Computed values

CsAgSnCl6 in P312 was studied in DFT (PBEsol), where its calculated smallest direct gap equals 1.730 eV.
LiCl(11-20) in P6_3/mmc (10.6 Å slab) was studied in HSE06 hybrid DFT, where its calculated smallest direct gap equals 7.411 eV. Experiment gives bulk LiCl (Fm-3m) a band gap of 9.5 eV (approximate, exciton absorption not clearly separated, optical absorption).
KMnO4 in Pnma was studied in r2SCAN meta-GGA, where its calculated smallest direct gap equals 2.275 eV.
Within HSE06 hybrid DFT, Mg2AgAlS4(100) in I-42m (14.2 Å slab) is found to have a calculated smallest direct gap of 2.634 eV.
Ti3Pt2NiGe3 in P3m1 was studied in HSE06 hybrid DFT, where its calculated smallest direct gap equals 1.722 eV and its hole mass (harmonic mean over directions) equals 0.698 m_e.
Within OFR2, ReO3-type CaZrF6 is found to have a calculated smallest direct gap of 7.066 eV.
Sn2Ge3SeTe4(11-20) in R3m (8.7 Å slab) was studied in HISS, where its calculated smallest direct gap equals 1.352 eV.
La2Pd2O5(101) in P4_2/m (8.5 Å slab) was studied in DFT (PBEsol), where its calculated smallest direct gap equals 0.772 eV.
The (11-20) surface of CdZn2STe2 in P3m1 (4.2 Å film) was studied in HSE12, where its calculated smallest direct gap equals 3.429 eV.
Within HSE06 hybrid DFT, Ag2SnSe2Te(010) in Cmc2_1 (3.8 Å slab) is found to have a calculated smallest direct gap of 1.757 eV.
Ca2ZnO3(100) in Cmc2_1 (11.2 Å slab) was studied in EV93, where its calculated smallest direct gap equals 1.642 eV.
The (010) surface of In2Ga2STe5 in Cm (8.3 Å film) was studied in HISS, where its calculated smallest direct gap equals 2.345 eV.